Within rev-vdW-DF2, the reaction Mo(CH2CHCH2)Cp(CO)2* + O* → Mo(CH2CHCH2)(CO)2* + cyclo[CH(O)CHCHCHCH]* on Mo(321) (remark: this method missed its lab check; the barrier may be far too high, as the path may not begin at the reactant's lowest pose; only an estimate, as no saddle converged) is found to have an activation barrier with respect to the separately adsorbed reactants of 4.03 eV.

the reaction CCHCHCHC* + O* → CCHCHCC* + OH* on Ru(10-15) was studied in rev-vdW-DF2 (remark: this method missed its lab check), where its activation barrier with respect to the separately adsorbed reactants equals 1.84 eV.